Crystal & Space group & Method & Remark & Mixing energy relative to KNbO$_3$ and CsNbO$_3$ in the R3m structure [meV/atom] \\
\hline
Cs$_2$KNb$_3$O$_9$ & P3m1 & PBEsol & doubtful: the cell and its end members may not have kept one structure & 15.27 \\